Computed values

r²SCAN run on an O vacancy with added F near the interface of SiO2 on Si(001) (model 3), 0.4 Å into the amorphous SiO2 from interface 1 (remark: one site in one model; shallow levels aren't counted; the passivant doesn't stay bonded at the defect; its rebonding leaves an atom further out short of a bond; its depth differs with its charge) finished: q(E_F = E_VBM), Si = 1 e, defect charge state with the Fermi level at the Si conduction band edge = 0.00 e